First-principles data

Compound & Symmetry & System & Method & Remark & Result \\
\hline
YRu₃Si₂ & P6/mmm & under biaxial strain of +3% in the (101̄0) plane & DFT (PBEsol) & - & energy relative to the unstrained cell 28.38 meV/atom; mean in-plane stress, positive in tension 9.425 GPa \\
ordered ZnSe₀.₅Te₀.₅ & P3m1 & uniaxial [0001] strain of +2% & DFT-LDA & - & energy relative to the unstrained cell 3.143 meV/atom; uniaxial stress, positive in tension 2.049 GPa \\
2H-SiC & P63mc & -1% uniaxial strain along [1-100] & MEAM (force field) & - & energy relative to the unstrained cell 1.194 meV/atom; uniaxial stress, positive in tension -3.690 GPa \\
Mo₄SSe₆Te & Pm & uniaxial [010] strain of +3% & GFN1-xTB (tight binding) & doubtful: it relaxed to a cell whose proportions differ from the given one's by over 8% & energy relative to the unstrained cell 6.224 meV/atom; uniaxial stress, positive in tension 3.229 GPa \\
hexagonal boron nitride & - & under biaxial strain of +2% in the (0001) plane & rev-vdW-DF2 & - & energy relative to the unstrained cell 22.56 meV/atom; mean in-plane stress, positive in tension 19.58 GPa \\
Ti₃VSi₄ & Pmmm & +2.4% [100] uniaxial strain, lateral dimensions fixed & DFT (PBEsol) & doubtful & energy relative to the unstrained cell 5.709 meV/atom \\
calcium fluoride & P4₂/mnm & under biaxial strain of +1.2% in the (001) plane & DFT (PBE) & - & energy relative to the unstrained cell 1.416 meV/atom; mean in-plane stress, positive in tension 1.194 GPa \\
NaMgAs & P4/nmm & +2.4% biaxial strain in the (001) plane & SevenNet-0+D3(BJ) (machine-learned potential) & - & energy relative to the unstrained cell 4.536 meV/atom; mean in-plane stress, positive in tension 1.338 GPa \\
2H-gallium arsenide & - & biaxially strained by +3% in the (0001) plane, cell otherwise fixed & MS2 & - & energy relative to the unstrained cell 22.36 meV/atom; mean in-plane stress, positive in tension 4.839 GPa \\
ScTaN₂ & P6₃/mmc & shear strain of +2.25% between the [112̄0] and [0001] directions & MACE-MPA-0 (machine-learned potential) & - & energy relative to the unstrained cell 3.198 meV/atom; shear stress 4.199 GPa \\
ordered Ga₀.₈₇₅Al₀.₁₂₅N & Cm & -1.5% [010] uniaxial strain, lateral dimensions fixed & GFN1-xTB (tight binding) & - & energy relative to the unstrained cell 1.599 meV/atom; uniaxial stress, positive in tension -2.689 GPa \\
BaW₆O₁₈ & P6mm & under biaxial strain of +1.5% in the (0001) plane & PET-MAD-S 1.6 (machine-learned potential) & - & energy relative to the unstrained cell 8.229 meV/atom; mean in-plane stress, positive in tension 5.922 GPa \\
Te4Se5 & P1 & -0.75% biaxial strain in the (100) plane & DFT (PBEsol) & - & energy relative to the unstrained cell 0.643 meV/atom; mean in-plane stress, positive in tension -0.473 GPa \\
HgSnN2 & R3m & -1.2% uniaxial strain along [11-20] & PET-MAD-S 1.6 (machine-learned potential) & - & energy relative to the unstrained cell 0.548 meV/atom; uniaxial stress, positive in tension -0.970 GPa \\
Mg₃CdZn₄O₈ & Pm & under biaxial strain of +3% in the (001) plane & DFT (PBE) & - & energy relative to the unstrained cell 11.78 meV/atom; mean in-plane stress, positive in tension 4.702 GPa \\
NiAs-type barium oxide & P6₃/mmc & -2.4% [11̄00] uniaxial strain, lateral dimensions fixed & DFT (PBEsol) & - & energy relative to the unstrained cell 4.633 meV/atom; uniaxial stress, positive in tension -2.894 GPa \\
half-Heusler TiPtSn & F4̄3m & under biaxial strain of -3% in the (001) plane & CHGNet 0.3.0 (machine-learned potential) & - & energy relative to the unstrained cell 5.202 meV/atom; mean in-plane stress, positive in tension -1.492 GPa \\
Fe₂Co₂PtNi₇ & Pmm2 & under biaxial strain of +3% in the (001) plane & PET-OMat-S (machine-learned potential) & - & energy relative to the unstrained cell 12.69 meV/atom; mean in-plane stress, positive in tension 5.597 GPa \\
YGaAl4N6 & Cm & +1% biaxial strain in the (001) plane, other dimensions held & DFT (PBE) & - & energy relative to the unstrained cell 2.855 meV/atom; mean in-plane stress, positive in tension 3.880 GPa \\
CaF2-type nickel disilicide & - & under biaxial strain of +0.75% in the (001) plane & GFN1-xTB (tight binding) & - & energy relative to the unstrained cell 0.268 meV/atom; mean in-plane stress, positive in tension 0.272 GPa \\
2H-germanium & - & biaxially strained by -3% in the (0001) plane, cell otherwise fixed & PBE+rVV10L & - & energy relative to the unstrained cell 23.73 meV/atom; mean in-plane stress, positive in tension -5.633 GPa \\
VSnS₄ & P3m1 & under biaxial strain of +1% in the (0001) plane & PET-OMat-S+D3(BJ) (machine-learned potential) & - & energy relative to the unstrained cell 1.696 meV/atom; mean in-plane stress, positive in tension 1.353 GPa \\
LaLuCO & R3m & uniaxial [0001] strain of +1.5% & SevenNet-0 (machine-learned potential) & - & energy relative to the unstrained cell 1.284 meV/atom; uniaxial stress, positive in tension 1.578 GPa \\
Cr3Si-type V₃Pt & - & under biaxial strain of +3% in the (110) plane & MEAM (force field) & - & energy relative to the unstrained cell 18.36 meV/atom; mean in-plane stress, positive in tension 7.093 GPa \\
Mg₃PAs & Cmme & uniaxial [001] strain of -2.4% & PET-OMAD-S+D3(BJ) (machine-learned potential) & - & energy relative to the unstrained cell 3.654 meV/atom; uniaxial stress, positive in tension -2.253 GPa \\
BiIn₃O₆ & R3 & under biaxial strain of +1% in the (112̄0) plane & MACE-MPA-0 (machine-learned potential) & - & energy relative to the unstrained cell 1.534 meV/atom; mean in-plane stress, positive in tension 1.728 GPa \\
aluminum tantalate & Cmc2₁ & biaxially strained by +1.5% in the (001) plane, cell otherwise fixed & PET-OMat-S (machine-learned potential) & - & energy relative to the unstrained cell 6.440 meV/atom; mean in-plane stress, positive in tension 5.440 GPa \\
ordered CdSe₀.₅Te₀.₅ & P3m1 & uniaxial [11̄00] strain of -3% & bond-order (force field) & - & energy relative to the unstrained cell 3.528 meV/atom; uniaxial stress, positive in tension -1.267 GPa \\
Cr₃Ir & Pm3̄n & uniaxial [110] strain of -1.6% & PET-OMAD-S (machine-learned potential) & - & energy relative to the unstrained cell 2.331 meV/atom; uniaxial stress, positive in tension -3.873 GPa \\
ordered Hf₀.₅Zr₀.₅O₂ & Pmmn & uniaxial [100] strain of -1.6% & SevenNet-l3i5 (machine-learned potential) & - & energy relative to the unstrained cell 1.830 meV/atom; uniaxial stress, positive in tension -3.194 GPa \\
HfPtS₄ & - & freestanding sheet, +1% equibiaxial in-plane strain & rSCAN & - & energy relative to the unstrained cell 1.756 meV/atom; mean in-plane stress, positive in tension 0.892 N/m \\
Na₄AgF₃Br₂ & Immm & uniaxial [010] strain of +2% & DFT (PBEsol) & - & energy relative to the unstrained cell 0.942 meV/atom; uniaxial stress, positive in tension 0.800 GPa \\